Simulation summary

Q: What does HSE06 hybrid DFT give for orthorhombic Y3Au3Ag3AlGa2 (Imm2, orthorhombic) (remark: doubtful: the cell and its end members may not have kept one structure)?
A: The YAuAgAl–YAuAgGa mixing energy (F-43m endmembers as reference) is -4.422 meV atom⁻¹.